## gaseous TaO(NH2)3, name: triamidooxotantalum
binary-encounter-Bethe (BEB) theory on G0W0 levels//ωB97X-D3(BJ) results
remark: not checked against measurements
total electron-impact ionization cross section at 10 eV: 0.0966 Å²
total electron-impact ionization cross section at 12 eV: 0.811 Å²
total electron-impact ionization cross section at 15 eV: 2.60 Å²
total electron-impact ionization cross section at 20 eV: 5.85 Å²
total electron-impact ionization cross section at 30 eV: 10.3 Å²
total electron-impact ionization cross section at 50 eV: 14.1 Å²

## α-gallium(III) oxide [R-3c], point defect La_Ga, 1×10²⁰ cm⁻³ neutral defects, La displaced from the lattice site after relaxation
HSE06 (partly with r²SCAN force constants) + T-matrix and Boltzmann transport results
remark: the same calculation in r2SCAN missed its lab check; the change in the bonds probably reaches beyond the atoms calculated
lattice thermal conductivity at 300 K (perpendicular to c): 11.9 W/(m K)
lattice thermal conductivity at 300 K (along c): 12.5 W/(m K)

## CH3OH adsorbed on Mo(110) precovered with 2.9 (CH3)3CN per nm², 1.75 nm² cell
rev-vdW-DF2 results
net Bader charge on the adsorbate: -0.08 e
work function change on adsorption: -0.18 eV
highest harmonic wavenumber of the adsorbate: 3197 cm-1

## complexation reaction [CrO2(OH)2] + C4H6O6 ⇌ [CrO2(C4H5O6)(OH)] + H2O in aqueous medium, ligand, in any protonation state: L-tartrate
r²SCAN-D4/SMD//B3LYP-D4 with no outer waters results
remark: not checked against measurements, and ωB97M-V/SMD's mean absolute error on binding constants is 9.3 log units
log10 of the equilibrium constant at 25 °C: -0.9

## a single Bi adatom on bare tetragonal W2N(001), of the β-Mo2N type
transition-state theory on r²SCAN+rVV10 with rev-vdW-DF2's prefactor results
remark: this method missed its lab check on barriers; the slab's magnetism may be an artefact; the surface is metastable, as it has a lower form
rate per path of hopping in the easiest direction (25 °C): 6.4e-15 s⁻¹
rate per path of hopping in the easiest direction (100 °C): 1.4e-09 s⁻¹
rate per path of hopping in the easiest direction (250 °C): 0.0018 s⁻¹
rate per path of hopping in the easiest direction (400 °C): 4.4 s⁻¹

## V_O near the interface of m-HfO2 (001) over amorphous SiO2, 0.8 Å from interface 2, on the monoclinic HfO2 side
HISS results
remark: one site in one model; a lower state of another sort isn't counted; the same calculation in HSE06 missed its lab check
transition level above valence band of monoclinic HfO2 (+2/+1): 4.23 eV

## a-Nb2O5, one N2 molecule, at one cell's bottleneck, in a ring of 5 Nb and 5 O atoms, centred 1.98 Å from the nearest atom of the undisturbed glass, closest contact N to O 2.29 Å
r²SCAN+rVV10 results
remark: not checked against measurements; a learned potential made the glass; bonds of the glass change
barrier to permeation (highest point of the easiest path through the glass, relative to the free gas): 2.60 eV
barrier to diffusion (highest point of the easiest path through the glass, relative to the lowest site): 2.55 eV
zero-point correction to the barrier to permeation: 0.07 eV

## transgranular (lattice) diffusion of Mg in fcc Ir
PBEsol results
remark: the same calculation in r2SCAN missed its lab check
energy of the substitutional Mg above the most stable state of Mg there: 0.00 eV
energy of the pair of substitutional Mg and a vacancy on Ir sites above the most stable state of Mg there: 1.84 eV

## amorphous oxide with a metal composition of In:Ga:Zn = 10:1:1, O atom (bonded to 3 In at 2.01 to 2.11 Å), sample 7, generated by quenching, no defect introduced
r²SCAN results
remark: such values missed their lab check; a learned potential made the glass
quadrupole coupling C_Q of ¹⁷O: -2.08 MHz
field-gradient asymmetry η: 0.71

## product complex (PC) for the ligand exchange GaH(C2H5)2(g) + BH3(g) → GaH2(C2H5)(g) + BH2CH2CH3(g), multiplicity: singlet
ωB97X-D3(BJ) results
entropy at 298 K and 1 bar relative to the separated reactants: -166.2 J/(mol K)
Ga-B distance (additional bond between the two reactants): 2.22 Å
Ga-B Mayer bond order (additional bond between the two reactants): 0.36
Ga-H distance (additional bond between the two reactants): 1.77 Å
Ga-H Mayer bond order (additional bond between the two reactants): 0.43
total Hirshfeld charge on the first reactant's atoms: 0.16 e

## hexagonal ruthenium (Ru) [P63/mmc], W_Ru-N_i pair, cell with 96 lattice sites, defect–defect distance 2.02 Å, 4 bridging host atoms, N 5-fold coordinated to Ru
r²SCAN results
remark: not checked against measurements
binding energy (positive if they attract): 0.338 eV

## fluorinated wz-ZnO(10-10), 11.9 F nm⁻², ligand transfer F* + AlCl(CH3)2 → Cl* + AlF(CH3)2, which hands Cl to a top Zn atom (originally bonded to 4 F and 1 O; already with 1 Cl in place of as many F), A = 1.34 nm² per surface cell
rev-vdW-DF2//r²SCAN+rVV10 results
remark: r2SCAN+rVV10 missed its lab check on barriers; a higher saddle may lie on the way; a lower path may exist; a more strongly bound state lies off this path; the surface is metastable, as it has a lower form
overall barrier (largest rise from any state to a later one, desorption included): 1.36 eV

## OH⁻-induced splitting of Si(OSiH3)(OH)2-OSiH3 (SiO2 model cluster) at its Si–O bond under aqueous conditions, microsolvated by 6 extra waters, 1 mol/L etchant, associative route
LC-ωPBE-D3(BJ)/SMD//B3LYP-D4 results
remark: this method missed its lab check
Gibbs energy of the reactant complex relative to the separated reactants (25 °C): -21.7 kJ/mol
Gibbs energy of the first transition state relative to the separated reactants (Si-O forms and H transfer, 25 °C): 46.7 kJ/mol
Gibbs energy of the intermediate relative to the separated reactants (adduct, 25 °C): 2.9 kJ/mol
Gibbs energy of the second transition state relative to the separated reactants (Si-O breaks, 25 °C): 33.6 kJ/mol
Gibbs energy of the product complex relative to the separated reactants (25 °C): -14.0 kJ/mol

## gaseous [InBr3]2, name: indium tribromide dimer
G0W0@ωB97X-D3(BJ)//ωB97X-D3(BJ) results
remark: not checked against measurements
binding energy of occupied level 2 (counted from the highest, with levels of like energy grouped): 11.2 eV
binding energy of occupied level 3 (counted from the highest, with levels of like energy grouped): 11.4 eV
binding energy of occupied level 4 (counted from the highest, with levels of like energy grouped): 12.1 eV
binding energy of occupied level 5 (counted from the highest, with levels of like energy grouped): 12.2 eV
binding energy of occupied level 6 (counted from the highest, with levels of like energy grouped): 12.9 eV
binding energy of occupied level 7 (counted from the highest, with levels of like energy grouped): 13.0 eV

## clean rutile TiO2 (110) surface, ordered monolayer of the amine C4H11N (R-NH2 → RNH2*, R = butyl), 2.61 molecules per square nanometre, with 1 in the computational cell
BEEF-vdW on rev-vdW-DF2 geometries results
remark: not checked against measurements; sensitive to the slab's thickness
reaction energy per molecule (from the uncoated surface and the gas, negative if favourable): -1.21 eV

## amorphous In-Ga mixed oxide with a molar In-to-Ga ratio of 1:5, Ga atom (bonded to 6 O; 3.51 Å from the defect) at interstitial H (charge -1; as a hydroxyl; nearest metals Ga at 2.5 Å, Ga at 2.5 Å, Ga at 2.6 Å, Ga at 2.6 Å and Ga at 3.0 Å)
r²SCAN results
remark: such values missed their lab check; a learned potential made the glass; metals trap two of the electrons, and in HSE06 such forms are almost never as stable as charge +1
quadrupole coupling C_Q of ⁷¹Ga: -28.3 MHz
field-gradient asymmetry η: 0.07

## parallel bilayer of H-WTe2 on SnS2 sliding from AbC AbA to AbC BcB stacking, stacking order: bottom → top, anions: uppercase, in-plane lattices: strained to match
LDA results
remark: not checked against measurements
lattice constant: 3.540 Å

## gas-phase reaction InMeF2 → InF2 + Me
a collision-limit estimate on PBE0-D3(BJ) results
remark: not checked against measurements
log10 of an upper bound on the high-pressure rate constant in s⁻¹ (200 °C): -10.8
log10 of an upper bound on the high-pressure rate constant in s⁻¹ (300 °C): -5.8
log10 of an upper bound on the high-pressure rate constant in s⁻¹ (400 °C): -2.3

## bare Cu(111), F atom (bonded to Sn, and to 2 Cu of the surface) of intact adsorbed SnF4, coverage 1.14 per nm²
r²SCAN ΔSCF on r²SCAN+rVV10 geometries results
remark: its lab check passed, but had no case like this; partly dissociated, with a bond stretched by over 18%
core-level F 1s binding energy (from the Fermi level, calibrated to one measured line): 683.64 eV

## V_N defect in the interface region of SiO2 on GaN(1-100), distance from interface 1 into GaN = 3.3 Å, 4 bonds to Ga
HSE06 results
remark: one site in one model; this method missed its lab check
isotropic Ga-69 hyperfine coupling of the atom with the most spin (charge state +2): 147.2 MHz

## interfacial Si dangling bond with two Si and one Ge neighbours at SiO2 on Si0.75Ge0.25(110) coherently strained to Si, 0.8 Å into the Si0.75Ge0.25 from interface 2, total charge +1, reaction: Si-H → bare Si + H in a nearby bond
HSE06 results
remark: one path at one site in one model; an end point may not be fully relaxed; the products have a lower arrangement; this method missed its lab check
energy of the final state relative to the neutral passivated site alone and a hole at the valence edge of Si0.75Ge0.25: 1.85 eV

## a shorted capacitor of polar (Pca21) Hf0.5Zr0.5O2 (111) between Pt(111) electrodes, 6 cation planes thick, ordered alloy, fcc Pt strained to fit the film, abrupt single-domain model, polarization counted from cubic fluorite, with 1/2 O added for each outermost cation at its top interface, polarized away from the top interface, at the interface that the polarization points away from
r²SCAN+rVV10 results
remark: not checked against measurements; an electrode reconstructed
areal density of contacts from the film's Zr to the electrode's Pt: 2.2 per nm²
shortest length of contacts from the film's Zr to the electrode's Pt: 3.63 Å
mean length of contacts from the film's Zr to the electrode's Pt: 3.63 Å

## initially clean rutile GeO2(110) with 3.7 O atoms per nm² each replaced by 2 Cl atoms, reaction O(surface) + Cl2(g) → 2 Cl(surface) + 1/2 O2(g), A = 1.07 nm² per surface cell
r²SCAN+rVV10 results
remark: not checked against measurements; sensitive to the slab's thickness
mean reaction energy (from zero up to this coverage): -0.25 eV

## the reaction Cu(acac)2(g) + 5/2 [AlH(CH3)2]2(g) → CuAl(s) + 2 Al(acac)(CH3)2(g) + 2 Al(CH3)3(g) + 5/2 H2(g), acac: acetylacetonate
ωB97M-V with measured sublimation enthalpies and rev-vdW-DF2's formation energy of the solid results
remark: this method missed its lab check
reaction enthalpy at 298 K: -4.06 eV